Simulation summary

Within r2SCAN+rVV10, beryllium tin antimonide (BeSnSb2) (No. 122) is found to have a maximum directional lattice thermal conductivity at room temperature from the Boltzmann transport equation with r2SCAN of 20.97 W m-1 K-1.
MnNiSb2O6 (No. 15) was studied in r2SCAN+U, where its V/N equals 11.9 Å3/atom.
Within ensemble Monte Carlo (on r2SCAN's valleys corrected by HSE06), defect chalcopyrite CdGa2S4 (I-4) is found to have a mean electron velocity over the first 50 nm of travel (E = 100 kV/cm) of 1.79 10⁷ cm/s and an electron drift velocity at 100 kV/cm of 1.67 10⁷ cm/s.
sodium aluminum sulfide (NaAlS2) (No. 122) was studied in HSE06+D3, where its enthalpy of formation equals -1.39 eV atom⁻¹.